When Mg2CdSn5O8 in Pm (at 2 GPa) is calculated with PBE+D3(BJ), the volume is 16.2 Å³ per atom.